Computed values

formula  symmetry  case  method  remark  result
InBi4Te7  P-3m1  neutral missing Bi atom (site 1 of 2), 36-atom cell, from the pure elements  LDA  doubtful: it includes the strain energy of another functional's geometry  E_form 1.26 eV
Y5S7  C2/m  Br substituting for S (site 2 of 4), 1 in 21  OFR2  -  near-Fermi-level density of states (DOS, window half-width ≈ 0.4 eV) 0.251 states/eV per atom
Pd2S3  Pmmn  sheet, 1 layer  r²SCAN+D3(BJ)  -  formation energy -0.31 eV per atom
NiGaSnSiO6  R3  -  LDA  -  near-Fermi-level density of states (DOS, window half-width ≈ 0.4 eV) 0.346 states/eV per atom; near-EF spin polarization -51.05 %; largest on-site spin moment 1.436 Bohr magnetons